Simulation summary

PBEsol run on W, (110) slab, 11.2 Å film finished: density of states within about 0.2 eV of the Fermi level = 0.675 states/eV per atom
PBE run on hexagonal ReB2 (P63/mmc), (10-10) surface, 7.5 Å film (remark: doubtful: it includes the strain energy of another functional's geometry) finished: surface energy = 3.4 J/m²